H_i near the a-Al₂O₃/a-SiO₂ interface, 4.9 Å into the amorphous Al2O3 from interface 2, bonded to 1 O at charge +1, bonded to 2 Al at charge -1
functional: TASK
remark: one site in one model; a metastable level in HSE06; includes a wider rearrangement of the stack; the H stays a proton, with its electrons on the stack's own atoms; not converged with the cell's size; the same calculation in HSE06 missed its lab check
transition level above valence band of amorphous Al2O3 (0/-1): 0.88 eV

the gas-phase dissociation AlMe(tBu)⁺ → AlMe + tBu⁺
functional: ωB97M-V//ωB97X-D3(BJ)
remark: not checked against measurements
dissociation energy at 0 K: 1.95 eV

the reaction TiNBr2* → TiBr2* + N* on N/Ti-terminated TiN(100)
functional: r2SCAN+rVV10//rev-vdW-DF2
remark: this method puts whole depositions too far uphill
reaction energy (each species adsorbed separately): 2.91 eV

wurtzite GaN with Y on 8.33% of the cation sites, (0001) film at +2% biaxial strain, one quasi-random Ga44Y4N48 cell
functional: PBEsol
remark: the same calculation in HSE06 missed its lab check
theoretical band gap (counting any defect levels): 1.62 eV

a-InGaZnO (In:Ga:Zn = 2:1:2), O atom (neighbours Ga at 1.83 Å (which has 4 O), Ga at 1.95 Å (5 O), In at 2.21 Å (6 O); 3.92 Å from the defect) at an O vacancy (charge 0; the missing O was bonded to 2 In, 1 Ga and 1 Zn; nearest metals Zn at 1.5 Å, In at 1.9 Å, Ga at 2.5 Å, In at 2.6 Å and Zn at 3.1 Å)
functional: r²SCAN
remark: such values missed their lab check; a learned potential made the glass; the sign means little, as η is near 1
quadrupole coupling C_Q of ¹⁷O: 4.20 MHz
field-gradient asymmetry η: 0.98

rutile O₂Sn, iron-on-tin substitution (FeSn), charge +1, spin 3/2, about D2h symmetry, nucleus: Sn with 6 O at 2.05 to 2.15 Å, 3.72 Å from the atom with the most spin, mean of 4 alike
functional: r2SCAN on HSE06 geometries
remark: the ground state is unsure
net spin on the atom (in its Voronoi cell): 0.001 electrons

prereactive complex in the gas-phase abstraction reaction of Zn(C₂H₅)₂ with OH forming Zn(C₂H₄)(C₂H₅) and H₂O, doublet
functional: PBE0-D3(BJ)//ωB97X-D3(BJ)
remark: not checked against measurements
enthalpy at 298 K relative to the separated reactants: -169.4 kJ/mol

low-density amorphous structure of InGaZnO₄ at 5.53 grams per cubic centimetre, In atom (with a share of the trapped electrons; neighbours O at 2.10, 2.11, 2.48 and 2.49 Å; H at 1.95 Å; nearest metal In at 2.77 Å; 1.43 Å from the defect) at an O vacancy holding one H (charge -1; as H on metal; the missing O was bonded to 2 In and 1 Ga; nearest metals In at 1.4 Å, In at 2.1 Å, Ga at 2.7 Å, Ga at 3.2 Å and Zn at 3.2 Å)
functional: r²SCAN
remark: such values missed their lab check, which had only other elements; a learned potential made the glass; it may ionize in a larger cell; metals trap two of the electrons, and in HSE06 such forms are almost never as stable as charge +1
quadrupole coupling C_Q of ¹¹⁵In: -280 MHz
field-gradient asymmetry η: 0.57

the Ru adatom on Al-terminated Os2Al3-type Ru2Al3(001), ideal cut, lowest-energy termination
functional: PBEsol + transition-state theory with r2SCAN vibrations
remark: the same calculation in r2SCAN missed its lab check on pure metals' adatoms; uses lower magnetic states in which it wasn't relaxed
log10 of the defect's own diffusion coefficient in cm²/s at 300 °C: -15.9
log10 of the surface mass-transport diffusivity δD in cm³/s at 100 °C (stoichiometric crystal): -61.2
log10 of the surface mass-transport diffusivity δD in cm³/s at 300 °C (stoichiometric crystal): -43.2
log10 of the surface mass-transport diffusivity δD in cm³/s at 400 °C (stoichiometric crystal): -38.2

TaI₃ adsorbed on the N-terminated (101̄1) surface of ε-TaN
functional: RPBE//rev-vdW-DF2
remark: the same calculation in rev-vdW-DF2 missed its lab check on binding energies; some starts fell apart, so it may be short-lived
harmonic free energy of adsorption at 10 Pa (200 °C): -3.11 eV
harmonic free energy of adsorption at 10 Pa (300 °C): -2.80 eV
harmonic free energy of adsorption at 10 Pa (400 °C): -2.50 eV

AlIr (Pm3̄m), unsupported 1.48-nm-thick nanosheet with (110) faces, made, 7 atomic layers, 300 K, current along [1-10]
functional: PBEsol + non-self-consistent spin-orbit coupling on rescaled r2SCAN geometries
remark: not checked against measurements
ballistic conductance per width: 5.47 G₀/nm
ballistic conductance per cross-sectional area: 0.286 ×10¹⁵ S/m²
ratio to the bulk's ballistic conductance per area: 0.933
ratio to the bulk's conductivity (at the same constant relaxation time): 0.833

bare RuAl(110), S atom (bonded to O and Cl, and to Al of the surface) of intact adsorbed SOCl2, coverage 1.00 per nm²
functional: RPBE ΔSCF on r2SCAN+rVV10 geometries
remark: its lab check passed, but had no case like this; partly dissociated, with a bond stretched by over 18%; at best metastable, as a reacted form is lower
core-level S 2p3/2 binding energy (from the Fermi level, calibrated to one measured line): 162.92 eV

the gas-phase dissociative ionization e⁻ + SiCl2(AsH3) → SiCl2 + AsH3⁺ + 2 e⁻
functional: r2SCAN-D4//ωB97X-D3(BJ)
remark: not checked against measurements
thermochemical threshold energy at 0 K: 9.98 eV

amorphous Al₂O₃ with 7.2 OH/nm², MoO2Cl2 adsorbed on a full inhibitor layer of pivalic acid (bound by tBuCOOH + OH* → C5H9O2* + H2O; 3.6 per nm²), less one molecule per cell,, 1.11 nm² cell
functional: transition-state theory on r2SCAN+rVV10
remark: not checked against measurements; one patch of a glass that a learned potential made; the slab has a lower form; with estimated vibrations
Arrhenius activation energy of molecular desorption (400 °C): 1.04 eV
log10 of the prefactor of molecular desorption in s⁻¹ (400 °C): 17.3
log10 of the rate constant of molecular desorption in s⁻¹ (250 °C): 7.2
log10 of the rate constant of molecular desorption in s⁻¹ (400 °C): 9.5
log10 of the rate constant of molecular desorption in s⁻¹ (550 °C): 10.9

gaseous (CF3)2CHOH, name: hexafluoroisopropanol
functional: ωB97M-V//ωB97X-D3(BJ)
remark: not checked against measurements; spin-contaminated
anion vertical detachment energy (the anion is rearranged): 4.53 eV

reaction [TeOF₅]⁻ + H₂O ⇌ [TeOF₅(OH)]²⁻ + H⁺ in aqueous solution
functional: ωB97M-V/SMD//B3LYP-D4 with 12 explicit outer waters plus a DLPNO-CCSD(T) correction found without them
remark: the same calculation in ωB97M-V/SMD missed its lab check; the method's mean absolute error on like measurements is 1.9 log units
pKa at 25 °C: 11.3

clean Ru(0001) surface, MoCl5 adsorbed on a full inhibitor layer of 3-hexyne (bound by hexyne → C6H9* + ½ H2; 3.2 per nm²), 1.57 nm² cell
functional: transition-state theory on optB88-vdW//r2SCAN+rVV10
remark: not checked against measurements; each molecule is taken to wait as the bound ion; the adsorbed precursor is ionized, so this holds only at about one per cell; with estimated vibrations
Arrhenius activation energy of molecular desorption (400 °C): 1.39 eV
log10 of the rate constant of molecular desorption in s⁻¹ (250 °C): 3.4
log10 of the rate constant of molecular desorption in s⁻¹ (400 °C): 6.4
log10 of the rate constant of molecular desorption in s⁻¹ (550 °C): 8.3

polar orthorhombic Hf₀.₅Zr₀.₅O₂ (space group 29) with cation-site Sc at 6.25% and compensating O vacancies on 1.56% of the O sublattice, (111) film at 0% biaxial strain, one quasi-random Hf15Zr15Sc2O63 cell
functional: HSE06 on r2SCAN+rVV10 geometries
remark: not checked against measurements
theoretical band gap (counting any defect levels): 5.03 eV

amorphous SiO2 with 4.1 OH per nm², etch step (*O)2SiF2 + HF(g) + HF(g) → (*O)SiF3 + *OH + HF(g) (HF breaking the Si-O back bond, with a second HF as the proton's relay; once the site has reacted with 1 HF), at a site where one Si atom starts bonded to F at 1.57, F at 1.57, O at 1.61, O at 1.61 Å, 1.45 nm² cell
functional: RPBE//r2SCAN+rVV10
remark: r2SCAN+rVV10 missed its lab check on barriers; one patch of a glass that a learned potential made; one site of one small amorphous model; the surface is metastable, as it has a lower form
activation barrier (from the adsorbed state): 1.47 eV
transition-state energy (relative to the separated reactants): 0.81 eV
reverse barrier (from the adsorbed products): 1.37 eV

threefold-coordinated Si atom bonded to two Ge and one O close to the interface between a HfO₂/SiO₂ bilayer and Si₀.₇₅Ge₀.₂₅(001) epitaxially strained to Si, 0.4 Å into the Si0.75Ge0.25 from interface 4, the lower (001) face of Si0.75Ge0.25 against SiO2, total charge 0, reaction: Si• + HCl → Si-Cl + H
functional: HISS
remark: one path at one site in one model; the released atom ends up bonded, not free; not checked against measurements
forward barrier: 1.00 eV

O at the Σ3 (111)[1-10] symmetric tilt grain boundary (coherent twin) in fcc Cu, interstitial, 1.51 solute atoms per nm²
functional: r²SCAN
shortest O-Cu distance: 1.96 Å
Bader charge of the O solute: -1.17 e
expansion normal to the boundary, relative to the clean one: 0.09 Å

polar orthorhombic Hf₀.₅Zr₀.₅O₂ with Ge substituting for 6.25% of the cations, (001) film at -1% biaxial strain, one quasi-random Hf15Zr15Ge2O64 cell, uniform polarization reversal with oxygen crossing the cation planes, through Pbcm
functional: r²SCAN
remark: not checked against measurements
switching barrier: 168.5 meV per formula unit
energy of the reversed state relative to the start, with the dopants left in place: 1.1 meV per formula unit
spontaneous polarization (half the charge switched along c): 77.2 μC/cm²

tetragonal (P42/nmc) Hf0.5Zr0.5O2 with Ce on 6.25% of the cation sites, clamped to the polar phase's (001) plane at -2% biaxial strain, in its own lowest orientation, one quasi-random Hf15Zr15Ce2O64 cell
functional: r²SCAN
remark: not checked against measurements
mean optical permittivity: 5.07

rutile TiO2, (111) film clamped to the lattice of WO2, space group C2/c, the ideal rutile cell's axes a ≤ b, single domain at 0 K and fixed strain
functional: LDA
remark: the same calculation in r2SCAN+rVV10 missed its lab check; undoped rutile TiO2 comes out much too soft
mean static permittivity: 84.4
static permittivity normal to the film: 89.5
static permittivity along a: 62.6
static permittivity along b: 62.6
static permittivity along c: 128

gas-phase oxidative addition Ru(chd)(CO)2 + SiH2Cl2 → Ru(SiH2Cl)(chd)Cl(CO)2, chd: 1,3-cyclohexadiene
functional: ωB97M-V//ωB97X-D3(BJ)
Eckart tunneling factor at the highest transition state (100 °C): 1
Eckart tunneling factor at the highest transition state (200 °C): 1
Eckart tunneling factor at the highest transition state (300 °C): 1
Eckart tunneling factor at the highest transition state (400 °C): 1

a-InGaZnO (In:Ga:Zn = 10:1:1), 60 In atoms, defect-free, quenched sample 2
functional: HSE06 on r2SCAN geometries
remark: such values missed their lab check, which had only other elements; a learned potential made the glass
mean size of the quadrupole coupling C_Q of ¹¹⁵In (over all): 208 MHz
mean size of the quadrupole coupling C_Q of ¹¹⁵In (over the 29 bonded to 5 O): 222 MHz
mean size of the quadrupole coupling C_Q of ¹¹⁵In (over the 28 bonded to 6 O): 193 MHz

the gas-phase reaction MoCp2 + SiH3OH → MoH(OSiH3)Cp2, second reactant: a molecular model of a lone silanol, in its smallest model; surface modeled: silica
functional: ωB97X-D3(BJ)
activation entropy at 298 K and 1 bar (from separated reactants, triplet path): -163.8 J/(mol K)
zero-point contribution to the activation enthalpy (from separated reactants, triplet path): -2.4 kJ/mol

Co(0001) with 1/4 ML of substitutional Ir in the topmost layer
functional: RPBE
remark: the added element's arrangement is assumed
work function: 4.95 eV

Ca/Ta co-substituted wurtzite AlN with cation-site fractions of 16.7% Ca and 8.33% Ta, stress-free, one quasi-random Al36Ca8Ta4N48 cell, single domain
functional: r2SCAN+rVV10
clamped-ion piezoelectric constant e33: -0.48 C/m²
internal-strain part of the piezoelectric constant e33: 2.13 C/m²
clamped-ion elastic constant C33: 397 GPa

dissociation of adsorbed NiCl into adsorbed Ni and adsorbed Cl on Ni/Si-terminated NiSi(111)
functional: rev-vdW-DF2
remark: this method puts whole depositions too far uphill
reaction energy (each species adsorbed separately): -0.16 eV

Hf-doped InGaZnO₄ (R3m, 11.1% of Zn sites substituted, 1.4×10²¹ cm⁻³), crystal with Ga and Zn in separate layers, periodic array of neutral dopants, at the undoped r2SCAN lattice, no spin-orbit coupling
functional: HSE06 on r2SCAN geometries
remark: this method missed its lab check
theoretical change in the band gap (undoped host with as many electrons in jellium): -0.200 eV
rise of the absorption edge (undoped host with as many electrons in jellium): 1.808 eV
optical effective mass (undoped host with as many electrons in jellium): 0.593 m_e
unscreened plasma energy (undoped host with as many electrons in jellium): 2.52 eV

gaseous Ru(OAc)3, name: tris(acetato)ruthenium
functional: ωB97M-V//ωB97X-D3(BJ)
remark: not checked against measurements
adiabatic ionization energy: 8.25 eV
vertical electron affinity: 1.57 eV
adiabatic electron affinity: 1.98 eV
anion vertical detachment energy: 2.29 eV